{"formula": "GaN with dual cation substitution by Sr (8.33%) and Si (8.33%) in the layered-hexagonal (h-BN-type) phase, layers held planar", "case": "stress-free, one quasi-random Ga40Sr4Si4N48 cell", "xc": "HSE06 on r²SCAN+rVV10 geometries", "remark": "not checked against measurements", "E_VBM − E_VBM(wurtzite), aligned at the anions [eV]": 0.13, "conduction band edge position relative to the wurtzite conduction band edge, aligned at the anions [eV]": -0.16}
{"formula": "transition state of the gas-phase oxygen transfer Ru(CH3)Cp(CO) + N2O → RuO(CH3)Cp(CO) + N2", "case": "singlet path", "xc": "ωB97X-D3(BJ)", "remark": "spin-contaminated", "imaginary frequency magnitude [cm^-1]": 1029, "Ru···N separation in the shorter of the additional bonds joining the reactants [Å]": 2.90, "Mayer BO (Ru-N, shorter additional reactant–reactant bond)": 0.13, "d(Ru–N) of the longer extra bond linking the two reactants [Å]": 3.55, "Mayer bond order of the longer additional Ru-N bond between the two reactants": 0.12, "q_Hirshfeld (first reactant fragment) [e]": 0.18}
{"formula": "wurtzite AlN with Ga on 12.5% of the cation sites and Lu on 12.5% of the cation sites", "case": "stress-free, one quasi-random Al36Ga6Lu6N48 cell, lowest unconstrained path found for polarization reversal in 48 formula units", "xc": "r²SCAN+rVV10", "remark": "not checked against measurements", "polarization switching barrier [meV per formula unit]": 79.9}
{"formula": "MgO", "sg": "Fm-3m", "case": "B on Mg's site next to Sc on Mg's site, in its lowest form at each charge", "xc": "r2SCAN meta-GGA", "remark": "the supercell may bias an open shell's anisotropy; not checked against measurements", "lowest principal elastic dipole moment at charge +1 and EF = Ev (positive sign: defect expands the lattice) [eV]": 3.1, "second-largest principal value of the elastic dipole tensor Pij at q = +1 with the Fermi level at the valence band edge (positive sign for expansion) [eV]": 3.5, "elastic dipole tensor, max. principal value (q = +1, EF at VBM, > 0 for expansion) [eV]": 11.7}
{"formula": "polar orthorhombic (Pca21) HfO2 with La on 12.5% of the cation sites and compensating vacancies on 3.12% of the O sites, with the dopants filling adjacent cation planes in turn, normal to the polar phase's a axis", "case": "stress-free, Hf28La4O62 cell, lowest unconstrained path found for polarization reversal in 32 formula units", "xc": "r²SCAN+rVV10", "remark": "not checked against measurements", "polarization switching barrier [meV per formula unit]": 57.5}
{"formula": "amorphous indium gallium zinc oxide with an atomic ratio of In:Ga:Zn = 2:1:2", "case": "Zn atom (bonded to 5 O; 3.25 Å from the defect) at an O vacancy holding two H (charge 0; as two H on metals; the missing O was bonded to 3 In and 1 Zn; nearest metals In at 2.0 Å, Zn at 2.1 Å, In at 2.2 Å, In at 2.3 Å and Zn at 3.6 Å)", "xc": "r2SCAN meta-GGA", "remark": "not checked against measurements; a learned potential made the glass; with the core hole its sign may differ", "initial-state Zn 1s core-level binding energy shift relative to the Zn average in the defect-free film [eV]": -0.13, "initial-state Zn 1s core-level shift (CLS) from the same atom's binding energy in the pristine structure [eV]": -0.02}
{"formula": "Al3Sc", "sg": "Pm-3m", "case": "random distribution of Ru on the Al sublattice, 2.9 per 100 lattice sites, or 4% of the Al sites", "xc": "DFT (PBEsol)", "mass density [g/cm^3]": 3.32, "volume dilatation referred to a perfect lattice of as many sites (uncertain by no less than 0.5 percentage points) [%]": -0.8}
{"formula": "monoclinic ZrO2", "sg": "P21/c", "case": "Sr on Zr's site, net spin 1 μB at charge +1 and 0 μB at charge 0", "xc": "HSE06 hybrid DFT", "remark": "the same atoms are lower as another defect", "transition level ε(+/0) measured from the VBM [eV]": 0.84, "transition level ε(+/0) measured down from the CBM [eV]": 4.45}
{"formula": "initially adsorbate-free Cu(110) slab with Br added at an areal density of 11.2 nm⁻²", "case": "recoil ejection of Br from the surface, kick along the outward normal to the Br atom, which has 2 Br-Cu bonds to the surface and is outermost, 0.72 nm² cell at 0 K", "xc": "PBEsol on r²SCAN geometries", "remark": "the same calculation in r2SCAN missed its lab check on differences between elements' cohesive energies", "unrelaxed removal energy of neutral Br (all atoms fixed) [eV]": 3.90}
{"formula": "GaN", "case": "iron–scandium defect pair (FeGa–ScGa), charge 0, spin 5/2, about C1 symmetry, nucleus: Ga with 4 N at 1.94 to 1.95 Å, 3.16 Å from the atom with the most spin, mean of 2 alike", "xc": "DD-PBE0 on HSE06 geometries", "remark": "the isotropic part lacks core polarization", "isotropic hf interaction constant a of ⁶⁹Ga [MHz]": 7.07, "b(⁶⁹Ga) (axial hf term, A∥ = a + 2b) [MHz]": 0.99}
{"formula": "(010) surface of fluorinated β-Ga2O3, 11.6 F atoms/nm²", "case": "ligand transfer F* + CH3COCl → Cl* + CH3COF, which hands Cl to a top Ga atom (originally bonded to 3 F and 2 O), 1.37 nm² cell", "xc": "RPBE//r²SCAN+rVV10", "remark": "not checked against measurements; the surface is metastable, as it has a lower form", "ΔE_min of the bound states found relative to the separated reactants [eV]": -0.38}
{"formula": "HfO2:Ba (Pca2₁, 6.25% cation-site substitution, 3.12% of O sites vacant for charge balance)", "case": "(111) film at 0% biaxial strain, one quasi-random Hf30Ba2O62 cell, uniform polarization reversal with oxygen crossing the cation planes, through Pbcm", "xc": "r2SCAN meta-GGA", "remark": "not checked against measurements", "polarization switching barrier [meV per formula unit]": 146.9, "energy offset of the reversed-polarization state from the starting state, without dopant migration [meV per formula unit]": 0.0, "Ps = ΔP/2 along the c axis [μC/cm²]": 62.9}
{"formula": "amorphous indium gallium zinc oxide with an atomic ratio of In:Ga:Zn = 2:3:1", "case": "In atom (bonded to 7 O; to 6 O without the defect; 3.79 Å from the defect) at interstitial H (charge -1; as H on metal; nearest metals In at 1.9 Å, In at 1.9 Å, In at 2.8 Å, Ga at 3.0 Å and Ga at 3.1 Å)", "xc": "r2SCAN meta-GGA", "remark": "not checked against measurements; a learned potential made the glass; usually not the lowest form at this charge; includes a lasting rearrangement of the glass; without the cell's charged background, about 0.2 eV higher per unit of positive charge; with the core hole its sign may differ", "initial-state In 1s core-level binding energy shift relative to the In average in the defect-free film [eV]": 0.00, "initial-state In 1s core-level shift (CLS) from the same atom's binding energy in the pristine structure [eV]": -0.03}
{"formula": "AlN", "case": "gallium–zirconium defect pair (GaAl–ZrAl), charge 0, spin 1/2, about Cs symmetry, nucleus: Al with 4 N at 1.87 to 1.93 Å, 2.93 Å from the atom with the most spin, mean of 2 alike", "xc": "DD-PBE0 on HSE06 geometries", "²⁷Al quadrupolar coupling constant [MHz]": -4.16, "Voronoi atomic spin population ρ [electrons]": 0.022}
{"formula": "amorphous In-Ga mixed oxide with a molar In-to-Ga ratio of 1:5", "case": "In atom (bonded to 6 O at 2.03 to 2.43 Å), defect-free, quenched sample 8", "xc": "r²SCAN with semicore states", "remark": "such values missed their lab check, which had only other elements; a learned potential made the glass", "¹¹⁵In quadrupolar coupling constant C_Q [MHz]": -335}
{"formula": "h-BN", "sg": "P63/mmc", "case": "boron–beryllium defect pair (BN–BeB), at the measured lattice, charge 0, spin 1/2, about Cs symmetry, nucleus: N with 3 B at 1.44 to 1.45 Å, 3.33 Å from the atom with the most spin, mean of 2 alike", "xc": "DD-PBE0 on HSE06 geometries", "isotropic part of the nitrogen-14 hyperfine tensor [MHz]": 2.41, "nitrogen-14 anisotropic hyperfine parameter (A∥ − a)/2 [MHz]": 0.80, "e²Qq/h (¹⁴N) [MHz]": -0.10, "Voronoi atomic spin population ρ [electrons]": 0.015}
{"formula": "TiN(100) with 2 O substituted for each N at 8.4 per nm², from the bare surface", "case": "recoil ejection of TiO from the surface, kick along the outward normal to the group TiO as a whole with ligands that it shared with its neighbours, which has 3 Ti-O and 1 O-Ti bonds to the surface and whose Ti lies 0.61 Å below the highest atom, 0.71 nm² cell at 0 K, one trajectory after a recoil of 13.89 eV", "xc": "r²SCAN molecular dynamics", "rise in potential energy 93.9 fs into the simulation [eV]": 10.69, "rise in potential energy 127.59 fs into the simulation [eV]": 11.16, "rise in potential energy 172.5 fs into the simulation [eV]": 12.02}
{"formula": "a single W adatom on two layers of pseudomorphic Cu on W(110)", "xc": "r²SCAN+rVV10", "remark": "this method missed its lab check on metal adatoms; the adatom is metastable, as it's lower once it enters or rearranges the surface; the adatom is partly embedded, or the surface buckles under it; functionals disagree on its spin; the added element's arrangement is assumed", "E_ads (vs. isolated atom, negative = bound) [eV]": -5.123}
{"formula": "the gas-phase insertion SiH(CH3)3 + GeH2 → CH3GeH2SiH(CH3)CH3", "xc": "transition-state theory with Eckart tunneling on ωB97M-V//ωB97X-D3(BJ)", "remark": "this method missed its lab check on rates; may be far slower at low pressure", "log10(k∞/k_coll) at 100 °C": -15.4, "log10(k∞/k_coll) at 200 °C": -13.2, "log10(k∞/k_coll) at 300 °C": -11.7, "log10(k∞/k_coll) at 400 °C": -10.6}
{"formula": "gas-phase dissociative electron attachment e⁻ + RhCp(NCMe) → Rh(NCMe) + Cp⁻", "case": "NCMe: acetonitrile", "xc": "ωB97M-V//ωB97X-D3(BJ)", "remark": "not checked against measurements", "0 K thermochemical threshold energy [eV]": 1.57}
{"formula": "cubic O3Y2", "case": "iron substitutional on yttrium (FeY), charge +2, spin 3/2, on the Y site with 6 O at a mean 2.28 Å, about S6 symmetry, nucleus: O with 1 Fe at 1.94 Å and 3 Y at 2.39 to 2.42 Å, 1.94 Å from the atom with the most spin, mean of 6 alike", "xc": "HSE06 hybrid DFT", "a_iso(¹⁷O) [MHz]": -4.66, "electron–nuclear dipolar coupling constant T for ¹⁷O (A∥ = A_iso + 2T) [MHz]": 7.04, "¹⁷O CQ [MHz]": -7.41, "electric field gradient asymmetry parameter": 0.12, "Voronoi atomic spin population ρ [electrons]": -0.050, "local s-channel spin population (PAW-sphere projection) [electrons]": 0.001}
{"formula": "reaction Rh(acac)(cod)* + O* → Rh(cod)* + CH3C(O)2CHC(CH3)O* on Rh(111) precovered with 7.6 O per nm²", "case": "1.57 nm² cell, acac: acetylacetonate, cod: 1,5-cyclooctadiene", "xc": "RPBE//rev-vdW-DF2", "remark": "the layer rearranges into a higher form than its reference, and a lower one may exist; the layer has a lower arrangement that the search missed; the barrier may be too high, as the path starts above the reactants' lowest state; the search may have missed a lower arrangement of the layer; the barrier may be too low, as DFT didn't follow the whole path; DFT didn't follow the whole path", "Ea relative to separately adsorbed reactants [eV]": 2.12}
{"formula": "cubic In2O3 (space group Ia-3) in which Zr replaces 1.56% of the In atoms (4.8×10²⁰ cm⁻³)", "case": "periodic array of neutral dopants, site beside 6 O, at the undoped r2SCAN lattice, site symmetry 2, no spin-orbit coupling", "xc": "TASK on r²SCAN geometries", "remark": "not checked against measurements; another form is close in energy, and other methods may prefer it", "dopant scattering strength for electrons 0.99 eV from the band edge at scattering vector 0.54 Å⁻¹, as rms matrix element times cell volume [eV Å³]": 57}
{"formula": "otherwise clean InAs(110) surface", "case": "reaction In(CH3)2* → InCH3* + CH3(g) (desorption of a radical) at a surface As atom, 1.57 nm² cell", "xc": "rev-vdW-DF2//r²SCAN+rVV10", "remark": "not checked against measurements; includes a rearrangement of the surface", "ΔE_des [eV]": 2.20}